Computed values

As1 Cu32 Ga15 Sc16 (space group Im-3m, #229) by GGA-PBEsol => shear modulus μ 40 GPa, Young's modulus 107 GPa
Be3 Te4 Zn1 (space group P-43m, #215) by r2SCAN meta-GGA => cell volume per atom 24.1 A^3/atom
Be1 Ce2 Rh6 (space group Fm-3m, #225) by r2SCAN meta-GGA => shear modulus μ 54 GPa, Young's modulus 148 GPa
strontium lithium nitridoaluminate (space group P-1, #2) by r2SCAN meta-GGA => high-frequency dielectric constant ε_∞ (r2SCAN) 4.61
O2 Pb1 Sr1 (space group P2₁/m, #11) by HSE06 hybrid DFT => theoretical smallest valence-to-conduction band separation at the same k-point 3.43 eV
Ga1 Mg2 Ru1 (space group Fm-3m, #225) by r2SCAN meta-GGA => theoretical band-gap energy 0.00 eV
Cd1 Ga4 S1 Sb4(11-20) surface (space group R3m, #160) by r2SCAN+rVV10 => E_vac − E_VBM 4.95 eV
ordered Sr₀.₇₅Ca₀.₂₅S (space group Cmmm, #65) by r2SCAN+rVV10 => total magnetic moment per atom 0.00 μ_B/atom
ordered TiGe₀.₂₅Si₀.₇₅ (space group P2₁/m, #11), single palladium impurity atom by r2SCAN meta-GGA => Ge-site substitutional solution enthalpy of Pd 0.78 eV, E_sol(Pd_Ge) at the solubility limit 1.80 eV, relaxation volume of Pd on the Ge site 3.9 Å3
barium stannate (space group R-3, #148) by r2SCAN meta-GGA => total magnetic moment per atom 0.00 μ_B/atom
As5 La1 (space group P2₁/m, #11) by r2SCAN meta-GGA => ρ_calc 5.82 g/cm3, formation energy with respect to competing phases 26 meV/atom, cohesive energy (E_coh) 3.63 eV per atom
Ag3 P1 Se4 (space group Pmn2₁, #31) by derived from a search for surface states (r2SCAN+rVV10) => fraction of the bulk semilocal band gap retained at the surface 90 %
Dy3 Nd1 (space group P6₃/mmc, #194) by r2SCAN+rVV10 => cell volume per atom 32.5 A^3/atom
Ho1 Sb1 Te3 (space group R-3m, #166) by r2SCAN+rVV10 (remark: 4f levels left out) => theoretical band-gap energy 0.91 eV
B2 Ba1 Se6 (space group Cmce, #64) by r2SCAN, averaged at 300 K, over all directions => direction-averaged hole mass 0.78 m₀
Ni2TiSn (space group Fm-3m), (331) surface, no spin by GGA-PBEsol => WF 4.55 eV